DFT results

We ran scalar-relativistic r2SCAN on an isolated pair of neutral Ag and La atoms (lowest electronic state found) and found that its energy of the next electron configuration found above the lowest (0.9 Å apart) is 0.03 eV, its energy of the next electron configuration found above the lowest (1 Å apart) is 0.49 eV, its energy of the next electron configuration found above the lowest (1.1 Å apart) is 0.94 eV, its energy of the next electron configuration found above the lowest (1.2 Å apart) is 0.95 eV, its energy of the next electron configuration found above the lowest (1.3 Å apart) is 0.94 eV and its energy of the next electron configuration found above the lowest (1.4 Å apart) is 0.85 eV.
We ran ωB97X-D3(BJ) on gaseous SnMeBr⁻ (doublet, anion of: bromo(methyl)tin) and found that its Hirshfeld charge on the Sn atom is -0.24 e, its Hirshfeld charge on the methyl ligand is -0.32 e, its Hirshfeld charge on the Br atom is -0.45 e, its Hirshfeld spin population on the Sn atom is 0.88, its Hirshfeld spin population on the methyl ligand is 0.07 and its Hirshfeld spin population on the Br atom is 0.06.
When a C atom (in CH3S; bonded to 3 H and S) of reacted MeSH (split into CH3S (on Si) and H (on Si)) on pristine p(2×2)-reconstructed Si(100) with buckled dimers (coverage 0.85 × 10¹⁴ cm⁻²) is calculated with HSE06 ΔSCF on r2SCAN+rVV10 geometries (remark: its lab check passed, but had no case like this; other products may be lower), the core-level C 1s binding energy (from the vacuum level of the adsorbate-free surface, calibrated to one measured line) is 290.10 eV.
When gaseous IrBr2 (name: iridium dibromide) is calculated with CCSD(T)//ωB97X-D3(BJ) (remark: not checked against measurements; a ground state's spin is unsure), the adiabatic ionization energy is 9.66 eV.
When Al(CH3)2* + MoO2I2* → Al(CH3)2I* + MoO2I* on Mo(321) is calculated with harmonic transition-state theory on RPBE//rev-vdW-DF2 (remark: the barrier may be too low, as DFT didn't follow the whole path; only an estimate, as no saddle converged), the log10 of the forward rate constant in s⁻¹ (200 °C, per site at unit coverages) is 5.3, the log10 of the forward rate constant in s⁻¹ (300 °C, per site at unit coverages) is 6.4 and the log10 of the forward rate constant in s⁻¹ (400 °C, per site at unit coverages) is 7.3.
We ran r2SCAN meta-GGA on an O atom (neighbours Ga at 1.94 Å (which has 6 O), Ga at 1.97 Å (5 O), In at 2.06 Å (5 O); 2.81 Å from the defect) at an O vacancy (charge 0; the missing O was bonded to 2 In and 1 Ga; nearest metals In at 2.2 Å, In at 2.3 Å, Ga at 2.9 Å, In at 3.0 Å and Zn at 3.4 Å) in amorphous InGaZnO_x (In/Ga/Zn molar ratio 2/3/1) (remark: such values missed their lab check; a learned potential made the glass; it may ionize in a larger cell) and found that its quadrupole coupling C_Q of ¹⁷O is 4.30 MHz and its field-gradient asymmetry η is 0.31.
We ran r2SCAN on HSE06 geometries on Si-site P (P_Si) in sinoite (Si2N2O) (charge 0, spin 1/2, about C1 symmetry, nucleus: Si with 1 O at 1.63 Å and 3 N at 1.71 to 1.72 Å, 2.98 Å from the atom with the most spin) (remark: this charge is never the stable one; the isotropic part lacks core polarization) and found that its isotropic ²⁹Si hyperfine coupling a is 5.82 MHz and its axial ²⁹Si hyperfine coupling b (A∥ = a + 2b) is -1.61 MHz.
When Si-site Zr (Zr_Si) in α-quartz SiO2 (charge -1, spin 1/2, about C2 symmetry, nucleus: Si with 4 O at 1.60 to 1.62 Å, 4.96 Å from the atom with the most spin, mean of 2 alike) is calculated with HSE06 hybrid DFT (remark: a lower, rearranged state exists; the isotropic part lacks core polarization), the principal ²⁹Si hyperfine value (smallest in size) is -4.71 MHz, the principal ²⁹Si hyperfine value (middle in size) is -4.83 MHz and the principal ²⁹Si hyperfine value (largest in size) is -5.43 MHz.